DFT results

| compound | symmetry | method | remark | r2SCAN+U anisotropy ratio (max/min) of the lattice thermal conductivity at 300 K | lattice thermal conductivity along the least conductive direction at 300 K (r2SCAN+U) [W m⁻¹ K⁻¹] | directionally averaged κ_L at 300 K (BTE, r2SCAN+U) [W m⁻¹ K⁻¹] |
|---|---|---|---|---|---|---|
| Mg3VO4 | P2/c, #13 | Boltzmann equation in r2SCAN+U | without scattering by spins | 1.3 | 19.62 | 23.22 |